When an O atom (bonded to 2 Ga and 1 Zn; 3.61 Å from the defect) at an O vacancy (charge +2; the missing O was bonded to 2 Ga and 1 Zn; nearest metals Ga at 2.0 Å, Zn at 2.4 Å, Ga at 2.9 Å, Ga at 3.0 Å and Ga at 3.1 Å) in amorphous gallium-zinc oxide (5:1 Ga:Zn) is calculated with r2SCAN (remark: not checked against measurements; a learned potential made the glass; includes a lasting rearrangement of the glass; without the cell's charged background, about 0.2 eV higher per unit of positive charge; with the core hole its sign may differ), the initial-state O 1s binding-energy shift (relative to its element's mean in the defect-free film) is 0.33 eV and the initial-state O 1s binding-energy shift (relative to the same atom without the defect) is -0.01 eV. We ran r2SCAN on an O atom (neighbours Ga at 1.82 Å (which has 4 O), Zn at 1.95 Å (4 O), In at 2.12 Å (6 O); 3.06 Å from the defect) at an O vacancy holding one H (charge -1; as H on metal; the missing O was bonded to 1 In and 3 Ga; nearest metals Ga at 2.0 Å, Ga at 2.2 Å, Ga at 2.5 Å, In at 2.5 Å and In at 2.9 Å) in InGaZnO4 in the amorphous phase (remark: not checked against measurements; a learned potential made the glass; metals trap two of the electrons, and in HSE06 such forms are almost never as stable as charge +1; without the cell's charged background, about 0.2 eV higher per unit of positive charge; with the core hole its sign may differ) and found that its initial-state O 1s binding-energy shift (relative to its element's mean in the defect-free film) is -0.36 eV and its initial-state O 1s binding-energy shift (relative to the same atom without the defect) is -0.47 eV. When an O atom (bonded to 1 In and 2 Ga; 3.28 Å from the defect) at an O vacancy (charge +2; the missing O was bonded to 1 In, 2 Ga and 1 Zn; nearest metals Ga at 1.9 Å, Ga at 2.2 Å, Zn at 2.3 Å, In at 2.7 Å and Ga at 3.0 Å) in amorphous In-Ga-Zn-O (In:Ga:Zn = 2:3:1) is calculated with r2SCAN (remark: not checked against measurements; a learned potential made the glass; without the cell's charged background, about 0.2 eV higher per unit of positive charge; with the core hole its sign may differ), the initial-state O 1s binding-energy shift (relative to its element's mean in the defect-free film) is 0.41 eV and the initial-state O 1s binding-energy shift (relative to the same atom without the defect) is 0.17 eV. We ran r2SCAN on an O atom (bonded to 1 In and 2 Ga; 2.65 Å from the defect) at an O vacancy holding two H (charge 0; as two H on metals; the missing O was bonded to 2 Ga and 1 Zn; nearest metals Ga at 1.7 Å, Zn at 2.0 Å, Ga at 2.0 Å, Ga at 3.1 Å and In at 3.4 Å) in amorphous In-Ga-Zn-O (In:Ga:Zn = 1:3:2) (remark: not checked against measurements; a learned potential made the glass; with the core hole its sign may differ) and found that its initial-state O 1s binding-energy shift (relative to its element's mean in the defect-free film) is 0.25 eV and its initial-state O 1s binding-energy shift (relative to the same atom without the defect) is 0.11 eV. We ran r2SCAN on an O atom (bonded to 3 In and 1 Zn; 3.54 Å from the defect) at interstitial H (charge +1; as a hydroxyl; nearest metals Zn at 2.5 Å, In at 2.6 Å, In at 2.6 Å, Zn at 2.6 Å and Zn at 2.9 Å) in amorphous indium-zinc oxide (1:1 In:Zn) (remark: not checked against measurements; a learned potential made the glass; includes a lasting rearrangement of the glass; without the cell's charged background, about 0.2 eV higher per unit of positive charge; with the core hole its sign may differ) and found that its initial-state O 1s binding-energy shift (relative to its element's mean in the defect-free film) is -0.38 eV and its initial-state O 1s binding-energy shift (relative to the same atom without the defect) is -0.03 eV. We ran r2SCAN on an O atom (bonded to 3 Ga; to 1 In and 2 Ga without the defect; 2.89 Å from the defect) at an O vacancy (charge 0; the missing O was bonded to 1 In and 2 Ga; nearest metals Ga at 1.4 Å, Ga at 2.0 Å, In at 2.1 Å, Ga at 3.4 Å and Ga at 3.4 Å) in amorphous indium-gallium oxide (1:2 In:Ga) (remark: not checked against measurements; a learned potential made the glass; with the core hole its sign may differ) and found that its initial-state O 1s binding-energy shift (relative to its element's mean in the defect-free film) is 0.63 eV and its initial-state O 1s binding-energy shift (relative to the same atom without the defect) is 0.31 eV. When an O atom (bonded to 3 In; 3.95 Å from the defect) (the lower in shift of 2 such) at interstitial H (charge +1; as a hydroxyl; nearest metals In at 2.6 Å, In at 2.6 Å, In at 2.7 Å, In at 3.1 Å and In at 3.3 Å) in In2O3 in the amorphous phase is calculated with r2SCAN (remark: not checked against measurements; a learned potential made the glass; without the cell's charged background, about 0.2 eV higher per unit of positive charge; with the core hole its sign may differ), the initial-state O 1s binding-energy shift (relative to its element's mean in the defect-free film) is -0.29 eV and the initial-state O 1s binding-energy shift (relative to the same atom without the defect) is 0.15 eV. When an O atom (bonded to 1 In and 2 Zn; 3.65 Å from the defect) at an O vacancy (charge +2; the missing O was bonded to 2 In, 1 Ga and 1 Zn; nearest metals In at 2.0 Å, Zn at 2.2 Å, Ga at 2.3 Å, In at 2.7 Å and Zn at 3.3 Å) in amorphous In-Ga-Zn-O (In:Ga:Zn = 1:3:6) is calculated with r2SCAN (remark: not checked against measurements; a learned potential made the glass; includes a lasting rearrangement of the glass; without the cell's charged background, about 0.2 eV higher per unit of positive charge; with the core hole its sign may differ), the initial-state O 1s binding-energy shift (relative to its element's mean in the defect-free film) is -0.46 eV and the initial-state O 1s binding-energy shift (relative to the same atom without the defect) is -0.02 eV. When an O atom (bonded to 2 Ga and 1 Zn; 3.98 Å from the defect) at interstitial H (charge -1; as H on metal; nearest metals Zn at 1.7 Å, Zn at 1.7 Å, Ga at 2.5 Å, Zn at 3.0 Å and Ga at 3.2 Å) in amorphous In-Ga-Zn-O (In:Ga:Zn = 1:1:2) is calculated with r2SCAN (remark: not checked against measurements; a learned potential made the glass; usually not the lowest form at this charge; without the cell's charged background, about 0.2 eV higher per unit of positive charge; with the core hole its sign may differ), the initial-state O 1s binding-energy shift (relative to its element's mean in the defect-free film) is -0.38 eV and the initial-state O 1s binding-energy shift (relative to the same atom without the defect) is -0.02 eV. We ran r2SCAN on an O atom (bonded to 3 Ga; 2.38 Å from the defect) at an O vacancy holding two H (charge 0; as two H on metals; the missing O was bonded to 3 Ga; nearest metals Ga at 1.8 Å, Ga at 1.8 Å, Ga at 2.5 Å, Ga at 3.1 Å and Ga at 3.5 Å) in amorphous Ga2O3 (remark: not checked against measurements; a learned potential made the glass; with the core hole its sign may differ) and found that its initial-state O 1s binding-energy shift (relative to its element's mean in the defect-free film) is 0.08 eV and its initial-state O 1s binding-energy shift (relative to the same atom without the defect) is 0.20 eV. We ran r2SCAN on an O atom (bonded to 2 In and 1 Ga; 3.05 Å from the defect) at an O vacancy holding one H (charge +1; as H on metal; the missing O was bonded to 1 In, 1 Ga and 1 Zn; nearest metals Ga at 1.7 Å, Zn at 2.1 Å, In at 2.1 Å, In at 3.6 Å and In at 3.8 Å) in amorphous In-Ga-Zn oxide (In:Ga:Zn = 2:1:1) (remark: not checked against measurements; a learned potential made the glass; without the cell's charged background, about 0.2 eV higher per unit of positive charge; with the core hole its sign may differ) and found that its initial-state O 1s binding-energy shift (relative to its element's mean in the defect-free film) is 0.00 eV and its initial-state O 1s binding-energy shift (relative to the same atom without the defect) is 0.24 eV. When an O atom (bonded to 1 Ga and 2 Zn; 2.94 Å from the defect) at an O vacancy holding one H (charge -1; as H on metal; the missing O was bonded to 4 Zn; nearest metals Zn at 1.8 Å, Zn at 1.8 Å, Zn at 2.2 Å, Zn at 2.7 Å and Zn at 3.3 Å) in amorphous Ga-Zn oxide (Ga:Zn = 1:5) is calculated with r2SCAN (remark: not checked against measurements; a learned potential made the glass; metals trap two of the electrons, and in HSE06 such forms are almost never as stable as charge +1; without the cell's charged background, about 0.2 eV higher per unit of positive charge; with the core hole its sign may differ), the initial-state O 1s binding-energy shift (relative to its element's mean in the defect-free film) is -0.13 eV and the initial-state O 1s binding-energy shift (relative to the same atom without the defect) is -0.03 eV. We ran r2SCAN on an O atom (bonded to 3 Ga; 3.09 Å from the defect) at an O vacancy holding one H (charge +1; as H on metal; the missing O was bonded to 1 In, 2 Ga and 1 Zn; nearest metals Ga at 1.8 Å, In at 2.0 Å, Ga at 2.5 Å, Zn at 2.6 Å and Ga at 3.7 Å) in amorphous In-Ga-Zn-O (In:Ga:Zn = 1:2:1) (remark: not checked against measurements; a learned potential made the glass; without the cell's charged background, about 0.2 eV higher per unit of positive charge; with the core hole its sign may differ) and found that its initial-state O 1s binding-energy shift (relative to its element's mean in the defect-free film) is 0.07 eV and its initial-state O 1s binding-energy shift (relative to the same atom without the defect) is 0.06 eV. When an O atom (bonded to 4 In; 3.18 Å from the defect) at an O vacancy holding one H (charge -1; as H on metal; the missing O was bonded to 3 In and 1 Zn; nearest metals Zn at 1.7 Å, In at 2.1 Å, In at 2.4 Å, In at 2.5 Å and In at 3.5 Å) in amorphous In-Ga-Zn-O (In:Ga:Zn = 3:1:2) is calculated with r2SCAN (remark: not checked against measurements; a learned potential made the glass; it may ionize in a larger cell; metals trap two of the electrons, and in HSE06 such forms are almost never as stable as charge +1; without the cell's charged background, about 0.2 eV higher per unit of positive charge; with the core hole its sign may differ), the initial-state O 1s binding-energy shift (relative to its element's mean in the defect-free film) is 0.12 eV and the initial-state O 1s binding-energy shift (relative to the same atom without the defect) is -0.25 eV. When an O atom (bonded to 2 Ga and 1 Zn; 2.58 Å from the defect) at interstitial H (charge -1; as a hydroxyl; nearest metals Zn at 2.5 Å, Ga at 2.5 Å, In at 2.7 Å, Ga at 2.8 Å and Ga at 2.8 Å) in amorphous In-Ga-Zn-O (In:Ga:Zn = 2:2:1) is calculated with r2SCAN (remark: not checked against measurements; a learned potential made the glass; metals trap two of the electrons, and in HSE06 such forms are almost never as stable as charge +1; without the cell's charged background, about 0.2 eV higher per unit of positive charge; with the core hole its sign may differ), the initial-state O 1s binding-energy shift (relative to its element's mean in the defect-free film) is 0.35 eV and the initial-state O 1s binding-energy shift (relative to the same atom without the defect) is -0.11 eV. When an O atom (bonded to 2 Ga and 1 Zn; 3.91 Å from the defect) at interstitial H (charge -1; as a hydroxyl; nearest metals Ga at 2.3 Å, Zn at 2.5 Å, Zn at 2.8 Å, Zn at 2.9 Å and Zn at 3.0 Å) in amorphous gallium-zinc oxide (1:1 Ga:Zn) is calculated with r2SCAN (remark: not checked against measurements; a learned potential made the glass; metals trap two of the electrons, and in HSE06 such forms are almost never as stable as charge +1; includes a lasting rearrangement of the glass; without the cell's charged background, about 0.2 eV higher per unit of positive charge; with the core hole its sign may differ), the initial-state O 1s binding-energy shift (relative to its element's mean in the defect-free film) is 0.24 eV and the initial-state O 1s binding-energy shift (relative to the same atom without the defect) is 0.24 eV.